trigonal Hf2CrN (space group P-3m1)
functional: r2SCAN meta-GGA
electronic density of states near the Fermi level (within about 0.4 eV): 0.544 states/eV per atom
largest local magnetic moment (spin contribution): 3.152 μ_B

tetragonal BeGeN2 (space group I-42d)
functional: PET-OMat-S (machine-learned potential)
frequency of the lowest Γ-point optical mode (negative values denote imaginary frequencies): 250.1 1/cm
κ_l,avg (300 K): 67.99 W/m-K
lattice thermal conductivity κ_⊥ (normal to c) at room temperature: 66.28 W/m-K
κ_L,c(300 K): 71.41 W/m-K
Tr(κ_L)/3 at room temperature with zero isotopic mass variance: 82.30 W/m-K

tetragonal Ta3In (space group P4/mmm), +2.4% [001] uniaxial strain
functional: HSE06 hybrid DFT
calculated E_gap: 0.00 eV

SnZnTe2 (space group P3m1)
functional: HSE06 hybrid DFT
calculated minimum vertical band gap: 0.741 eV